Simulation summary

single Ag adatom on diamond(111) with one H on each top C atom / HSE06+D3(BJ)//r2SCAN+rVV10 (remark: the same calculation in r2SCAN+rVV10 missed its lab check on metal adatoms) / adsorption energy relative to the free atom (negative = bound): -0.360 eV
a-In–Ga–Zn–O with cation ratio In:Ga:Zn = 1:4:1, Ga atom (bonded to 4 O; 2.34 Å from the defect) at interstitial H (charge +1; as a hydroxyl; nearest metals Ga at 2.3 Å, In at 2.8 Å, Ga at 3.0 Å, Zn at 3.1 Å and Ga at 3.2 Å) / DFT (r2SCAN) (remark: such values missed their lab check; a learned potential made the glass; includes a lasting rearrangement of the glass) / ⁷¹Ga quadrupole coupling constant (C_Q): 18.0 MHz / quadrupolar asymmetry: 0.47
alpha-alumina (R-3c, rhombohedral), complex formed by a La dopant on an Al site and the O vacancy, total spin moment of 0 μB in the 0 charge state and 1 μB in the -1 charge state / DD-r2SCAN (remark: such values missed their lab check) / FWHM at 0 K of the luminescence from hole capture by a centre of charge -1: 0.65 eV
indium gallium oxide (amorphous, 3 In per 1 Ga), O atom (bonded to 4 In; 3.09 Å from the defect) at an O vacancy (charge 0; the missing O was bonded to 3 In and 1 Ga; nearest metals In at 1.8 Å, In at 2.0 Å, Ga at 2.1 Å, In at 2.7 Å and Ga at 3.7 Å) / DFT (r2SCAN) (remark: not checked against measurements; a learned potential made the glass; it may ionize in a larger cell; with the core hole its sign may differ) / initial-state O 1s binding energy relative to the average for oxygen in the defect-free film: 0.39 eV / initial-state O 1s core-level binding energy shift relative to the same atom in the defect-free structure: -0.11 eV